Computed values

| formula | space group | case | functional | remark | result |
|---|---|---|---|---|---|
| Ca4GeP | P4/mmm | Cd-for-Ca substitution, 1 in 16 | r²SCAN+SOC | - | mean density of states in a window of roughly ±0.4 eV centred on EF 0.400 states/eV per atom |
| Hg3S2Se | P3m1 | (11-20) surface, 8.4 Å film | WC | doubtful: the cells may differ in a second way, such as a distortion that only some of them made, so their differences needn't come from the stated change | electron affinity (EA) 4.40 eV |
| Cd2HgSSe2 | P3m1 | (11-20) surface, 4.3 Å film | HSE06 | - | electron affinity (EA) 3.68 eV |
| Fe5Ir | P4/mmm | - | PBEsol | - | bulk modulus B0 206 GPa |